First-principles data

the elementary step SiBr* + * → Br* + Si* on Mo(110) with 14.3 Si/nm² pre-adsorbed (slab cell with a surface area of 1.12 nm²) was studied in RPBE//rev-vdW-DF2 (remark: the surface itself rearranges; a lower path, on which other bonds change too, may exist; the clean surface's value is doubtful), where its ΔE_TS relative to the clean surface (gas-phase reference for both) equals 1.82 eV.

Within rev-vdW-DF2, CH2* → CH* + H* on Ir(111) precovered with 3.9 C/nm² (slab cell with a surface area of 1.03 nm²) (remark: this method missed its lab check on clean surfaces' barriers; the search may have missed a lower arrangement of the layer; the clean surface's value is doubtful) is found to have a ΔE_TS relative to the clean surface (gas-phase reference for both) of 0.27 eV.

the reaction H2* → 2 H* on Ru(0001) precovered with 2.5 chd per nm² (1.59 nm² cell, chd: 1,3-cyclohexadiene) was studied in r2SCAN+rVV10//rev-vdW-DF2 (remark: the same calculation in rev-vdW-DF2 missed its lab check on clean surfaces' barriers; the clean surface's cell may differ in width), where its ΔE_TS relative to the clean surface (gas-phase reference for both) equals 0.25 eV.

the dissociation of Si3H8* into SiH3SiHSiH3* and H* on the Si-terminated C54 TiSi2(111) surface precovered with 10.3 Cl atoms/nm² (slab cell with a surface area of 1.36 nm²) was studied in optB88-vdW//rev-vdW-DF2 (remark: the same calculation in rev-vdW-DF2 missed its lab check on clean surfaces' barriers; the layer has a lower arrangement that the search missed; the surface itself rearranges; counts from the reactant's rearranged layer; the top may be too high, as its layer is in a higher form than the reactant's; may include a further rebuilding of the surface; the clean surface was searched harder than the layer; it binds differently on the clean surface; the clean surface's value is doubtful), where its ΔE_TS relative to the clean surface (gas-phase reference for both) equals 2.29 eV.